Task: estimate the r2SCAN+rVV10 result for CsTlGeSeS$_{2}$ (C2/m, No. 12).
Answer: V$_{zz}$ at the Cs nucleus 4.15 ×10²¹ V/m², Cs quadrupolar asymmetry parameter η$_{Q}$ 0.30, magnitude of the Cs quadrupole coupling constant 0.344 MHz, highest pure quadrupole resonance frequency of cesium 0.073 MHz, V$_{zz}$ at the Tl nucleus -10.9 ×10²¹ V/m² and Tl quadrupolar asymmetry parameter η$_{Q}$ 0.31

Task: estimate the r2SCAN result for TmZnGa (P6$_{3}$/mmc, No. 194).
Answer: Tm 5d partial density of states at the Fermi level per eV per Tm atom 0.76, Zn 3d partial density of states at the Fermi level per eV per Zn atom 0.017, Ga 4s partial density of states at the Fermi level per eV per Ga atom 0.007 and Ga 4p partial density of states at the Fermi level per eV per Ga atom 0.23

Task: estimate the r2SCAN result for Nb2VW2Mo4 (C2/m).
Answer: E$_{f}$ -0.1 eV/atom

Q: What does r2SCAN give for Ta$_{6}$Nb (R$\bar{3}$, No. 148)?
A: The V$_{zz}$ at the Ta nucleus is 2.46 ×10²¹ V/m², the Ta quadrupolar asymmetry parameter η$_{Q}$ is 0.43, the magnitude of the Ta quadrupole coupling constant is 188 MHz, the highest pure quadrupole resonance frequency of tantalum is 39.6 MHz, the V$_{zz}$ at the Nb nucleus is 1.51 ×10²¹ V/m² and the Nb quadrupolar asymmetry parameter η$_{Q}$ is 0.00.

Task: estimate the HSE06 result for GaSnO(BO$_{3}$) (Pnma, No. 62).
Answer: computed band gap E$_{g}$ 4.0 eV

Q: What does r2SCAN+rVV10 give for Li$_{3}$NdHo$_{2}$Te$_{6}$ (C2/m, No. 12)?
A: The electron DOS effective mass is 1.1 m_e, the electron effective density of states (Nc) at 300 K is 2.7e+19 cm⁻³, the energy difference between the first and second conduction bands is 0.38 eV, the hole mass is 0.55 m_e, the density-of-states mass m$_{d}$* for holes is 1.4 m_e and the valence band effective density of states N$_{v}$ at 300 K is 4e+19 cm⁻³.

Task: estimate the r2SCAN result for Mg$_{8}$Zn$_{2}$Al (Immm, No. 71).
Answer: magnitude of the Al quadrupole coupling constant 1.48 MHz and highest pure quadrupole resonance frequency of aluminum 0.426 MHz

Q: What does r2SCAN give for MgPtZn (Imma, No. 74)?
A: The density of states at the Fermi energy is 0.29 per eV per atom.

Task: estimate the r2SCAN result for RuRhPt (I4mm, No. 107).
Answer: ħω_p (intraband, unscreened) 7.75 eV, lowest bare plasma energy over all polarisations 6.31 eV, −ε′/ε″ (633 nm) 0.87, solar absorptance α$_{s}$ (opaque) 20 %, visible light transmission (VLT) through a 10 nm film 10 % and bandwidth of hyperbolic dispersion 0.00 eV

Q: What does r2SCAN give for Mg2CuIn3 (Cmcm)?
A: The E$_{f}$ is -0.1 eV/atom.

Q: What does r2SCAN give for MnAu$_{5}$Zn$_{6}$ (Immm, No. 71)?
A: The cell volume per atom is 16 Å^3/atom.

Q: What does r2SCAN give for Pd$_{3}$Bi$_{2}$Sb (Cmcm, No. 63)?
A: The stiffness matrix element C$_{44}$ is 40.8 GPa, the stiffness matrix element C$_{55}$ is 39.8 GPa and the stiffness matrix element C$_{66}$ is 17.7 GPa.

Task: estimate the r2SCAN result for Y$_{2}$Pd$_{6}$Sn (P$\bar{3}$m1, No. 164).
Answer: Y 4d partial density of states at the Fermi level per eV per Y atom 0.37, Pd 4d partial density of states at the Fermi level per eV per Pd atom 0.21, Sn 5s partial density of states at the Fermi level per eV per Sn atom 0.070 and Sn 5p partial density of states at the Fermi level per eV per Sn atom 0.69

Task: estimate the r2SCAN+U result for Co$_{3}$TeO$_{6}$ (R3, No. 146).
Answer: magnetization M 0.0 μ_B/atom

Task: estimate the r2SCAN result for Mg$_{4}$RhPdSi$_{2}$ (P$\bar{6}$m2, No. 187).
Answer: interband ε$_{2}$ at 0.5 eV 13, interband ε$_{2}$ at 0.75 eV 21, interband ε$_{2}$ at 1 eV 13, interband ε$_{2}$ at 1.25 eV 13, interband ε$_{2}$ at 1.5 eV 12 and interband ε$_{2}$ at 2 eV 18

Q: What does r2SCAN give for ZnGa$_{6}$Al (C2/m, No. 12)?
A: The magnitude of the Al quadrupole coupling constant is 6.60 MHz and the highest pure quadrupole resonance frequency of aluminum is 1.88 MHz.